First-principles data

1. KPd4Sr (space group F-43m): r2SCAN states at the Fermi level per eV per atom of its element (Sr 4d) 0.13, states at the Fermi level per eV per atom of its element (Pd 4d) 0.58
2. O12SeTl6 (space group R-3): r2SCAN states at the Fermi level per eV per atom of its element (Tl 6s) 0.00, states at the Fermi level per eV per atom of its element (Tl 6p) 0.00, states at the Fermi level per eV per atom of its element (Se 4p) 0.00, states at the Fermi level per eV per atom of its element (O 2p) 0.027